Simulation summary

Formula  System  Method  Remark  Theoretical band gap change of the undoped host at the same hole concentration in a jellium background [eV]
2H-MoSe2 (P63/mmc) substitutionally doped with tantalum to 6.7×10²⁰ cm⁻³ (4.17% of the molybdenum sites)  bulk layered host at its undoped r2SCAN+rVV10 lattice constants, regularly spaced neutral dopants, without spin-orbit effects  r2SCAN on r2SCAN+rVV10 geometries  the same calculation in HSE06 missed its lab check  0.009